- shorted PbTiO$_3$-based FeCAP (P4mm phase, (001) orientation) with Pt(001) electrodes, 13 cation planes thick, ending in PbO, fcc Pt strained to fit the film, abrupt single-domain model, at the interface that the polarization points toward: r2SCAN+rVV10 (remark: not checked against measurements) surface density of contacts between the film's Pb and the electrode's Pt 6.6 per nm², minimum distance between Pb in the film and Pt in the electrode 2.66 Å, average Pb(film)–Pt(electrode) bond length 2.66 Å